DFT results

Compound, Space group, System, Functional, Remark, Surface energy [J/m2]
Mn2SiO4 (manganese orthosilicate), "I-42d, tetragonal", (1 0 1) slab, r²SCAN+U, -, 1.11
Co4Pd intermetallic, "C2/c, monoclinic", (0 1 0) slab, r²SCAN+rVV10, -, 2.40
Mn(SCN)2 (manganese(II) thiocyanate), "C2/m, monoclinic", (1 1 2) slab, r²SCAN+rVV10, -, 0.19
Na7VO6 (sodium vanadium oxide), "P4_2/nnm, tetragonal", (1 0 1) slab, DFT (r2SCAN), may be polar, 0.51
Mn2CrTe3 (manganese chromium telluride), "Ibam, orthorhombic", (1 0 0) slab, DFT (r2SCAN), -, 0.22
FePt2Cu, P4/mmm, (111) surface, DFT (r2SCAN), -, 1.81
Mn2AlGe, I4/mmm, (100) surface, DFT (r2SCAN), -, 1.18
LiTlBr4 (lithium thallium bromide), "P2_1/c, monoclinic", (1 1 1) slab, r²SCAN+rVV10, -, 0.19
Ta4Ni3PtB4 (tantalum nickel platinum boride), "Pm, monoclinic", "(0 0 1) slab, spin-unpolarized", DFT (r2SCAN), -, 3.05
Ti4Co2Pd3Sn4 intermetallic, "P4_2/nmc, tetragonal", (1 0 0) slab, DFT (r2SCAN), -, 1.67
NdS2 (neodymium disulfide), "P2_1/c, monoclinic", (1 1 -2) slab, r²SCAN+rVV10, -, 1.03
WFe5B2 (tungsten iron boride), "I4/mcm, tetragonal", (0 0 1) slab, DFT (r2SCAN), -, 1.13
Cr3Ta7O19 (chromium tantalum oxide), "Pm, monoclinic", (1 0 0) slab, DFT (r2SCAN), may be polar, 1.02
La2BiS (lanthanum bismuth sulfide), "P6_3/mmc, hexagonal", (10-13) slab, DFT (r2SCAN), -, 0.79
Mn2VO5 (manganese vanadium oxide), "C2/c, monoclinic", (1 0 0) slab, DFT (r2SCAN), may be polar, 0.93
FeCuGa, P63/mmc, (10-12) surface, DFT (r2SCAN), -, 1.53
(0 0 1) W3Se5S5 surface, "P1, triclinic", -, r²SCAN+rVV10, -, 0.13
TlAgCd2Te3 (thallium silver cadmium telluride), "P6_3/mmc, hexagonal", (11-23) slab, r²SCAN+rVV10, -, 0.34
(1 1 0) tetragonal indium monotelluride surface, "I4/mcm, tetragonal", -, r²SCAN+rVV10, -, 0.29
IrCuZn3 intermetallic, "Cmmm, orthorhombic", (5 1 1) slab, DFT (r2SCAN), -, 1.23
LuNi3H (lutetium nickel hydride), "Pm-3m, cubic", "(1 1 1) slab, spin-unpolarized", DFT (r2SCAN), -, 1.15
KCuHfS3 (potassium copper hafnium sulfide), "Cmcm, orthorhombic", (0 1 1) slab, DFT (r2SCAN), -, 0.49
NaBiSn2Te4 (sodium bismuth tin telluride), "P4/mmm, tetragonal", (1 0 0) slab, r²SCAN+rVV10, -, 0.31
Zr3S, Cm, (100) surface, DFT (r2SCAN), -, 1.46
Fe6CoRhPt intermetallic, "P-3m1, trigonal", (10-11) slab, DFT (r2SCAN), -, 2.55
BiTaO4 (bismuth tantalate), "Pnna, orthorhombic", (0 0 1) slab, DFT (r2SCAN), -, 0.94
Ti2VGa intermetallic, "F-43m, cubic", (1 1 0) slab, DFT (r2SCAN), -, 1.72
HfNbMn3Zn, P63mc, (11-23) surface, DFT (r2SCAN), -, 2.19
(0 0 1) ordered FrNdMg0.5Cd0.5Po3 surface, "P2_1/m, monoclinic", -, r²SCAN+rVV10, -, 0.36
NbP (niobium phosphide), "I4_1md, tetragonal", (1 1 4) slab, DFT (r2SCAN), -, 2.46
ScIrTe (scandium iridium telluride), "F-43m, cubic", (1 1 1) slab, DFT (r2SCAN), -, 1.31
Cr6PdGa4 intermetallic, "Cmc2_1, orthorhombic", (0 2 1) slab, DFT (r2SCAN), -, 1.56